First-principles data

Within ωB97X-D3(BJ), gaseous SbH2(NiPr2)⁺ (doublet, cation of: (diisopropylamido)dihydridoantimony) (remark: the ion is at best metastable) is found to have a Hirshfeld partial charge on antimony of 0.46 e, a stockholder (Hirshfeld) charge on each H atom attached solely to the central Sb of -0.01 e, a Hirshfeld fragment charge, NiPr₂ of 0.57 e, a Hirshfeld spin density on Sb of 0.05, an unpaired spin population on each terminal H of the central Sb from Hirshfeld analysis of 0.03 and a Hirshfeld spin density on the diisopropylamido (NiPr2) ligand of 0.91.